Fe substituting for Zn in Ba2ZnO3 [C2/c] (1 in 4) was studied in WC, where its cell spin magnetic moment equals 4 μ_B and its highest spin magnetic moment among all atomic sites equals 3.346 μ_B.